DFT results

| Crystal | Space group | Method | Result |
|---|---|---|---|
| GaNaGeO$_{4}$ | I$\bar{4}$ | HSE06 | mean electron effective mass 0.41 electron masses |
| Al$_{3}$Co$_{2}$Nb$_{3}$ | P$\bar{6}$2m | PBEsol | elastic constant C13 134.8 GPa; elastic constant C33 225.7 GPa; elastic constant C44 94.89 GPa; largest spin moment on one atom 0.602 μB; Poisson's ratio (Hill average) 0.302; longitudinal speed of sound in a polycrystal 6.422 km/s |